Simulation summary

According to r2SCAN, La substitution for Hf at the (011) twin boundary in m-HfO₂ (replacing Hf 1.6 Å from the boundary plane, charge state of -1, 1.13 nm² of boundary per solute) (remark: not checked against measurements; no finite-size charge correction; the two grains differ in potential) has a segregation energy from a substitutional site in bulk HfO2 (negative if bound) of -1.38 eV.